When BaSrBiCl (space group P4/mmm) is calculated with PBE+D3(BJ) (remark: doubtful: it includes the strain energy of another functional's geometry), the formation energy from the elements is -1.55 eV atom⁻¹.

When 2H-tungsten telluride is calculated with PET-MAD-S 1.6 (machine-learned potential) (remark: doubtful: it includes the strain energy of another functional's geometry), the formation energy from the elements is -0.07 eV atom⁻¹. Experiment gives WTe2 (Pmn21) a formation enthalpy of -38 kJ/mol, or -0.131 eV/atom (single crystal, 298.15 K, fluorine combustion calorimetry).

We ran MACE-MPA-0 (machine-learned potential) on a 2D form of PtSSe (space group #11) (1 monolayer) (remark: doubtful: it includes the strain energy of another functional's geometry) and found that its formation energy from the elements is -0.33 eV atom⁻¹.

When MgZn2Cd3O6 (space group P3m1) is calculated with MACE-MPA-0 (machine-learned potential), the formation energy from the elements is -1.51 eV atom⁻¹.

When a 2D form of HfZrSeSO4 is calculated with GGA-PBE, the formation energy from the elements is -2.19 eV atom⁻¹.

When ZrTiTe4 (space group P2/m) is calculated with PET-OMat-S (machine-learned potential) (remark: doubtful: it includes the strain energy of another functional's geometry), the formation energy from the elements is -0.76 eV atom⁻¹.

When ordered Sc0.6In0.4N (space group #12) is calculated with SevenNet-0 (machine-learned potential), the formation energy from the elements is -1.08 eV atom⁻¹.

We ran r²SCAN on Ge2BiSbSe5 (space group #8) (remark: doubtful: it includes the strain energy of another functional's geometry) and found that its formation energy from the elements is -0.22 eV atom⁻¹.

We ran r²SCAN on ordered CdS0.5Se0.5 (space group #160) and found that its formation energy from the elements is -0.77 eV atom⁻¹.

We ran r2SCAN+rVV10 on PdCuSi2Ge2 (space group #160) and found that its formation energy from the elements is 0.05 eV atom⁻¹.

We ran GGA-PBEsol on PtAuSn8 (space group #21) and found that its formation energy from the elements is -0.23 eV atom⁻¹.

We ran rSCAN on ordered NbAs0.25P0.75 (space group #5) (remark: doubtful: it includes the strain energy of another functional's geometry) and found that its formation energy from the elements is -1.01 eV atom⁻¹.

We ran GGA-PBEsol on ordered PtGe0.5Si0.5 (space group #8) (remark: doubtful: it includes the strain energy of another functional's geometry) and found that its formation energy from the elements is -0.61 eV atom⁻¹.

We ran PBE+D3(BJ) on a 2D form of HfSnS4 (space group #12) (1 monolayer) and found that its formation energy from the elements is -0.97 eV atom⁻¹.

When a 2D form of ZrSnS2Se2 (space group #6) (1 monolayer) is calculated with r²SCAN (remark: doubtful: it includes the strain energy of another functional's geometry), the formation energy from the elements is -1.01 eV atom⁻¹.

We ran PBE+D3(BJ) on a sheet of BiSbS3 (space group Cm) (1 layer) and found that its formation energy from the elements is -0.35 eV atom⁻¹.

When GeSi2N4 (space group #6) is calculated with GGA-PBE (remark: doubtful: it includes the strain energy of another functional's geometry), the formation energy from the elements is -0.75 eV atom⁻¹.

We ran r²SCAN on hafnium digermanide (HfGe2) (space group #63) and found that its formation energy from the elements is -0.48 eV atom⁻¹.

We ran WC on Pd3Pt2NiSi3 (space group #6) (remark: doubtful: it includes the strain energy of another functional's geometry) and found that its formation energy from the elements is -0.70 eV atom⁻¹.

We ran SevenNet-0 (machine-learned potential) on cotunnite hafnium dioxide and found that its formation energy from the elements is -3.46 eV atom⁻¹. Experiment gives HfO2 (phase not stated) a formation enthalpy of -273.6 kcal/mol (298.15 K, combustion calorimetry).

When Pt12Pd2Au (space group #12) is calculated with GGA-PBE, the formation energy from the elements is 0.00 eV atom⁻¹.

When Ga4GeS8 (space group #12) is calculated with SevenNet-l3i5 (machine-learned potential), the formation energy from the elements is -0.47 eV atom⁻¹.

We ran GGA-PBEsol on LaNi2SiGe (space group #107) and found that its formation energy from the elements is -0.77 eV atom⁻¹.

We ran MACE-MPA-0 (machine-learned potential) on a 2D form of ordered Sn0.5Ge0.5Bi2Se4 and found that its formation energy from the elements is -0.36 eV atom⁻¹.